DFT results

rev-vdW-DF2 run on Ru(0001) with one Ru atom 2.1 Å below the surface replaced by Ti finished: height of Ti above the clean surface's top atoms = -2.00 Å, displacement of Ti from the lattice site = 0.06 Å, distance from Ti to the nearest Ru = 2.56 Å, Bader charge of Ti = 1.29 e, largest displacement of a host atom = 0.03 Å
rev-vdW-DF2 run on W(100) with one W atom 4.6 Å below the surface replaced by Ti finished: height of Ti above the clean surface's top atoms = -4.64 Å, displacement of Ti from the lattice site = 0.00 Å, distance from Ti to the nearest W = 2.72 Å, Bader charge of Ti = 1.10 e, largest displacement of a host atom = 0.02 Å
rev-vdW-DF2 run on Ti_Si in TiSi2(111) (C54 phase, Si termination, depth 0.6 Å), indexed with a < b < c (remark: the clean surface is partly reconstructed) finished: height of Ti above the clean surface's top atoms = -0.84 Å, displacement of Ti from the lattice site = 0.27 Å, distance from Ti to the nearest Ti = 2.54 Å, distance from Ti to the nearest Si = 2.60 Å, Bader charge of Ti = 0.59 e, largest displacement of a host atom = 0.40 Å
rev-vdW-DF2 run on Mo3Si(110) slab with one Ti atom substituted at the Mo site 0.6 Å below its Si-terminated surface finished: height of Ti above the clean surface's top atoms = -0.49 Å, displacement of Ti from the lattice site = 0.08 Å, distance from Ti to the nearest Mo = 2.56 Å, distance from Ti to the nearest Si = 2.63 Å, Bader charge of Ti = 1.17 e, largest displacement of a host atom = 0.04 Å